Calculated properties

1. (11-20)-oriented PtPd$_2$Bi$_3$ surface in R-3c, slab thickness = 11.2 Å: DFT-PBEsol average nearest-neighbor distance 2.782 Å, film thickness (nucleus to nucleus) 9.614 Å, min. internuclear distance 2.767 Å
2. HfZrTi2N4 in R-3m, (11-20) surface, 7.8 Å film: DFT-PBE average nearest-neighbor distance 2.072 Å, film thickness (nucleus to nucleus) 6.223 Å, min. internuclear distance 1.985 Å
3. SiO2, (001) film, about 9 Å thick, with Te for the outermost O: DFT-PBE average nearest-neighbor distance 1.728 Å, out-of-plane distance between the outermost atoms 10.21 Å, distance from a substituted site to the nearest host atom in the film 2.316 Å
4. RuNiSi2 in Pmn21, (100) surface, 4.5 Å film: DFT-r2SCAN average nearest-neighbor distance 2.296 Å, film thickness (nucleus to nucleus) 2.885 Å, min. internuclear distance 2.251 Å
5. (100)-oriented Ba$_2$Ca$_5$ surface in C2/m, slab thickness = 13.1 Å: DFT-PBEsol average nearest-neighbor distance 3.816 Å, film thickness (nucleus to nucleus) 11.49 Å, min. internuclear distance 3.694 Å
6. (0001)-oriented dhcp Pd surface, slab thickness = 4.5 Å: DFT-PBEsol average nearest-neighbor distance 2.733 Å, film thickness (nucleus to nucleus) 2.252 Å, min. internuclear distance 2.733 Å
7. (11-20)-oriented PbSn surface in R-3m, slab thickness = 5.1 Å: DFT-PBEsol average nearest-neighbor distance 3.207 Å, film thickness (nucleus to nucleus) 3.257 Å, min. internuclear distance 3.036 Å
8. MoWS$_4$ in Cm, 2D slab, 2L: PBE+D3(BJ) average nearest-neighbor distance 2.403 Å, out-of-plane distance between the outermost atoms 9.185 Å, average interlayer spacing 6.045 Å
9. TiSn$_3$Se$_8$ in P2/m, 2D slab, 1-layer-thick film: PBE+D3(BJ) average nearest-neighbor distance 2.644 Å, out-of-plane distance between the outermost atoms 3.204 Å, unit cell dimension a 6.545 Å, length of lattice vector b 7.520 Å
10. NbMo in Cmmm, (100) surface, 6.4 Å film: DFT-PBEsol average nearest-neighbor distance 2.627 Å, film thickness (nucleus to nucleus) 4.721 Å, min. internuclear distance 2.605 Å
11. (110)-oriented B2 CuZn surface, slab thickness = 6.3 Å: DFT-PBE average nearest-neighbor distance 2.550 Å, film thickness (nucleus to nucleus) 4.368 Å, min. internuclear distance 2.527 Å
12. (010)-oriented W$_2$Si$_3$Ge surface in Amm2, slab thickness = 4.6 Å: DFT-PBEsol average nearest-neighbor distance 2.554 Å, film thickness (nucleus to nucleus) 3.089 Å, min. internuclear distance 2.528 Å
13. (001)-oriented HfSe$_2$ surface in P2$_1$/c, slab thickness = 6.5 Å: DFT-PBEsol average nearest-neighbor distance 2.527 Å, film thickness (nucleus to nucleus) 5.710 Å, min. internuclear distance 2.404 Å
14. (11-20)-oriented InAl$_4$P$_3$As$_2$ surface in R3m, slab thickness = 4.0 Å: DFT-PBE average nearest-neighbor distance 2.359 Å, film thickness (nucleus to nucleus) 2.684 Å, min. internuclear distance 2.303 Å
15. Hf4CN3 in C2/m, (010) surface, 8.0 Å film: DFT-r2SCAN average nearest-neighbor distance 2.170 Å, film thickness (nucleus to nucleus) 6.428 Å, min. internuclear distance 2.093 Å
16. (010)-oriented CoAuSi$_2$ surface in Pmc2$_1$, slab thickness = 12.0 Å: DFT-PBE average nearest-neighbor distance 2.334 Å, film thickness (nucleus to nucleus) 10.72 Å, min. internuclear distance 2.242 Å